{"compound": "monoclinic BMgPd₃", "space_group": "Cm", "method": "r²SCAN", "reflectivity at 450 nm [%]": 49, "reflectivity at 550 nm [%]": 48, "reflectivity at 633 nm [%]": 52, "reflectivity at 650 nm [%]": 53}
{"compound": "tetragonal ordered Zr₀.₅Ti₀.₅Al", "space_group": "P4/mmm", "method": "r²SCAN", "reflectivity at 450 nm [%]": 49, "reflectivity at 550 nm [%]": 49, "reflectivity at 633 nm [%]": 51, "reflectivity at 650 nm [%]": 51}
{"compound": "monoclinic Ag₂Au₈Zn", "space_group": "C2/m", "method": "r²SCAN", "reflectivity at 450 nm [%]": 41, "reflectivity at 550 nm [%]": 80, "reflectivity at 633 nm [%]": 91, "reflectivity at 650 nm [%]": 92}
{"compound": "orthorhombic CPTi₃", "space_group": "Cmcm", "method": "r²SCAN", "reflectivity at 450 nm [%]": 44, "reflectivity at 550 nm [%]": 49, "reflectivity at 633 nm [%]": 52, "reflectivity at 650 nm [%]": 53}
{"compound": "monoclinic strontium iron molybdate", "space_group": "C2/m", "method": "r2SCAN+U", "reflectivity at 450 nm [%]": 19, "reflectivity at 550 nm [%]": 14, "reflectivity at 633 nm [%]": 10, "reflectivity at 650 nm [%]": 10}
{"compound": "hexagonal AlMgSc", "space_group": "P6₃/mmc", "method": "r²SCAN", "reflectivity at 450 nm [%]": 60, "reflectivity at 550 nm [%]": 56, "reflectivity at 633 nm [%]": 56, "reflectivity at 650 nm [%]": 56}
{"compound": "Ca6MgIn", "space_group": "I4/mmm", "method": "r²SCAN", "reflectivity at 450 nm [%]": 46, "reflectivity at 550 nm [%]": 59, "reflectivity at 633 nm [%]": 73, "reflectivity at 650 nm [%]": 74}
{"compound": "orthorhombic B₄Ni₂V", "space_group": "Immm", "method": "r²SCAN", "reflectivity at 450 nm [%]": 46, "reflectivity at 550 nm [%]": 51, "reflectivity at 633 nm [%]": 53, "reflectivity at 650 nm [%]": 53}
{"compound": "orthorhombic Cu₄ScSi₄Y₂", "space_group": "Immm", "method": "r²SCAN", "reflectivity at 450 nm [%]": 48, "reflectivity at 550 nm [%]": 47, "reflectivity at 633 nm [%]": 51, "reflectivity at 650 nm [%]": 52}
{"compound": "Ti2PdAl8", "space_group": "P4/mmm", "method": "r²SCAN", "reflectivity at 450 nm [%]": 51, "reflectivity at 550 nm [%]": 50, "reflectivity at 633 nm [%]": 51, "reflectivity at 650 nm [%]": 50}
{"compound": "tetragonal PdRh₄Sb₃Sr₂", "space_group": "P4̄m2", "method": "r²SCAN", "reflectivity at 450 nm [%]": 46, "reflectivity at 550 nm [%]": 52, "reflectivity at 633 nm [%]": 50, "reflectivity at 650 nm [%]": 51}
{"compound": "cubic AgIr₅S₈", "space_group": "F4̄3m", "method": "r²SCAN", "reflectivity at 450 nm [%]": 38, "reflectivity at 550 nm [%]": 36, "reflectivity at 633 nm [%]": 36, "reflectivity at 650 nm [%]": 36}
{"compound": "tetragonal AuPdSc", "space_group": "I4mm", "method": "r²SCAN", "reflectivity at 450 nm [%]": 40, "reflectivity at 550 nm [%]": 37, "reflectivity at 633 nm [%]": 26, "reflectivity at 650 nm [%]": 27}
{"compound": "CaMgPt", "space_group": "P-62m", "method": "r²SCAN", "reflectivity at 450 nm [%]": 50, "reflectivity at 550 nm [%]": 68, "reflectivity at 633 nm [%]": 65, "reflectivity at 650 nm [%]": 65}
{"compound": "orthorhombic AuBi₅Ca₆", "space_group": "Cmmm", "method": "r2SCAN+rVV10", "reflectivity at 450 nm [%]": 38, "reflectivity at 550 nm [%]": 54, "reflectivity at 633 nm [%]": 59, "reflectivity at 650 nm [%]": 61}
{"compound": "Zr2Ni2Rh", "space_group": "P4/mbm", "method": "r²SCAN", "reflectivity at 450 nm [%]": 52, "reflectivity at 550 nm [%]": 51, "reflectivity at 633 nm [%]": 56, "reflectivity at 650 nm [%]": 57}
{"compound": "tetragonal Au₃BiSr₄", "space_group": "I4/mmm", "method": "r²SCAN", "reflectivity at 450 nm [%]": 47, "reflectivity at 550 nm [%]": 58, "reflectivity at 633 nm [%]": 60, "reflectivity at 650 nm [%]": 59}
{"compound": "tetragonal Ga₂TeY₄", "space_group": "I4̄2d", "method": "r²SCAN", "reflectivity at 450 nm [%]": 39, "reflectivity at 550 nm [%]": 40, "reflectivity at 633 nm [%]": 43, "reflectivity at 650 nm [%]": 45}
{"compound": "rhombohedral AgAu₂Ca₄Pd", "space_group": "R3̄m", "method": "r²SCAN", "reflectivity at 450 nm [%]": 51, "reflectivity at 550 nm [%]": 63, "reflectivity at 633 nm [%]": 65, "reflectivity at 650 nm [%]": 65}
{"compound": "cubic BaNiZn₃", "space_group": "Pm3̄m", "method": "r²SCAN", "reflectivity at 450 nm [%]": 58, "reflectivity at 550 nm [%]": 55, "reflectivity at 633 nm [%]": 47, "reflectivity at 650 nm [%]": 45}
{"compound": "rhombohedral Ag₆Al₃Ca₂", "space_group": "R3̄c", "method": "r²SCAN", "reflectivity at 450 nm [%]": 53, "reflectivity at 550 nm [%]": 67, "reflectivity at 633 nm [%]": 69, "reflectivity at 650 nm [%]": 69}
{"compound": "tetragonal HfSc₃Zn₄", "space_group": "P4/mmm", "method": "r²SCAN", "reflectivity at 450 nm [%]": 47, "reflectivity at 550 nm [%]": 52, "reflectivity at 633 nm [%]": 52, "reflectivity at 650 nm [%]": 52}
{"compound": "hexagonal Ir₆MoV", "space_group": "P6̄m2", "method": "r²SCAN", "reflectivity at 450 nm [%]": 67, "reflectivity at 550 nm [%]": 63, "reflectivity at 633 nm [%]": 62, "reflectivity at 650 nm [%]": 62}
{"compound": "tetragonal AgLa₂Pd₃Sn₄", "space_group": "P4̄m2", "method": "r²SCAN", "reflectivity at 450 nm [%]": 36, "reflectivity at 550 nm [%]": 51, "reflectivity at 633 nm [%]": 54, "reflectivity at 650 nm [%]": 54}